At the r2SCAN-L level, a La atom occupying a Nb lattice site in hexagonal Nb3S4 in P6_3/m, no. 176 (1/12 substitution) shows a DOS within ~0.4 eV of EF of 0.376 states/eV per atom. According to rev-vdW-DF2, tetragonal CuMnTe2 in P-4m2, no. 115 has a DOS within ~0.4 eV of EF of 0.447 states/eV per atom, a degree of spin polarisation around EF of 71.88 % and a largest atomic spin magnetic moment of 3.899 Bohr magnetons. At the DFT-PBEsol level, tetragonal ScAg4 in I4/m, no. 87 shows a DOS within ~0.4 eV of EF of 0.336 states/eV per atom. At the DFT-HSE06 level, a Ga atom occupying a Si lattice site (3-fold site) in monoclinic LaPtSi2 in C2/c, no. 15 (1/16 substitution) shows a DOS within ~0.4 eV of EF of 0.308 states/eV per atom. At the DFT-PBEsol level, AuCu5Sn4Bi2 in P3m1 shows a DOS within ~0.4 eV of EF of 0.395 states/eV per atom. According to DFT-HSE06, triclinic TiMoSeTe3 in P-1, no. 2 has a DOS within ~0.4 eV of EF of 0.374 states/eV per atom. According to mBEEF, monoclinic La4RhIn in C2/c, no. 15 has a DOS within ~0.4 eV of EF of 0.972 states/eV per atom. At the DFT-PBEsol level, a Ti atom occupying a Ta lattice site (14-fold site) in trigonal Ta3W2Mo4 in P-3m1, no. 164 (1/12 substitution) shows a DOS within ~0.4 eV of EF of 0.521 states/eV per atom. At the rVV10 level, an I atom occupying a Te lattice site (site 6 of 7) in trigonal Zr3TiSeTe7 in P3m1, no. 156 (1/21 substitution) shows a DOS within ~0.4 eV of EF of 0.500 states/eV per atom. According to DFT-HSE06, a neutral Te-on-Ge antisite (site 1 of 4) in Cu2GeTe3 in P1 (24-atom cell) has a DOS within ~0.4 eV of EF of 0.165 states/eV per atom. At the r2SCAN+SOC level, a Sn atom occupying a Mg lattice site (next to 3 Ag, 4 Au, 6 Mg and 1 Rh) in rhombohedral Mg4RhAu2Ag in R-3m, no. 166 (1/16 substitution) shows a DOS within ~0.4 eV of EF of 0.295 states/eV per atom. At the HISS level, rhombohedral VMoMnFeAl in R3m, no. 160 shows a DOS within ~0.4 eV of EF of 0.363 states/eV per atom. At the DFT-HSE06 level, orthorhombic Sr5Bi3O in Fmmm, no. 69 shows a DOS within ~0.4 eV of EF of 0.113 states/eV per atom. According to DFT-PBEsol, a neutral native Ba interstitial in tetragonal Ba2Mg4GaSn3 in P-4m2, no. 115 (supercell of 30 atoms) has a DOS within ~0.4 eV of EF of 0.276 states/eV per atom. At the r2SCAN+SOC level, tetragonal TaRuCo2 in I4/mmm, no. 139 shows a DOS within ~0.4 eV of EF of 0.925 states/eV per atom. According to DFT-HSE06, a Sn atom occupying a Sb lattice site in monoclinic MgPt7Sb2P2 in C2/m, no. 12 (1/8 substitution) has a DOS within ~0.4 eV of EF of 0.329 states/eV per atom.